First-principles data

As2Ge3S3Te3 (space group R3m, no. 160) / rVV10 / density of states within about 0.4 eV of the Fermi level 0.230 states/eV per atom
Cl3F3GeSi (space group C2/m, no. 12), at p = 1 GPa / rVV10 / hole mass (harmonic mean over directions) 1.424 m_e
zinc nickel oxide (ZnNiO2) (space group R3m, no. 160), two-up, two-down spin sequence / rev-vdW-DF2+U / magnetic moment 0.00 μB per atom
Co-Pt compound Co7Pt (space group Fm-3m, no. 225), +1% equibiaxial strain in (001) / GGA-PBEsol / volume 11.3 Å³ per atom
zirconium indium nitride (Zr2InN) (space group P6_3/mmc, no. 194), +1% strain along [0001], no Poisson relaxation / GGA-PBEsol / density of states within about 0.2 eV of the Fermi level 0.410 states/eV per atom / energy relative to the unstrained cell 1.244 meV/atom / uniaxial stress, positive in tension 2.296 GPa
Re-Ni compound ReNi4 (space group I4/m, no. 87) / GGA-PBEsol / formation energy -0.08 eV per atom
hafnium zirconium silicide (HfZr3Si8) (space group Cm, no. 8), Imm2 site ordering / PET-MAD-S 1.6 (machine-learned potential) / volume 16.6 Å³ per atom
lithium lanthanum niobium oxide (LiLa2NbO6) (space group R3, no. 146) / r²SCAN (remark: doubtful) / volume 12.6 Å³ per atom